We ran r2SCAN on HSE06 geometries on Ti replacing Ga (Ti_Ga) in 3C-GaP (charge 0, spin 1/2, about D2 symmetry, nucleus: P with 4 Ga at 2.35 to 2.36 Å, 5.97 Å from the atom with the most spin, mean of 4 alike) (remark: the isotropic part lacks core polarization) and found that its isotropic ³¹P hyperfine coupling constant is 5.55 MHz and its anisotropic part of the ³¹P hyperfine tensor, (A∥ − a_iso)/2 is 0.66 MHz.

When the Cd-Cd pair (Cd_In–Cd_In) in zinc-blende InP (charge -1, spin 1/2, about C2v symmetry, nucleus: P with 3 In at 2.54 to 2.55 Å and 1 Cd at 2.58 Å, 4.14 Å from the atom with the most spin, mean of 2 alike) is calculated with PBEsol on HSE06 geometries (remark: probably depends on the cell's size; the isotropic part lacks core polarization; in a test radical the isotropic part was over 25% off the all-electron value), the isotropic ³¹P hyperfine coupling constant is 38.3 MHz and the anisotropic part of the ³¹P hyperfine tensor, (A∥ − a_iso)/2 is 27.3 MHz.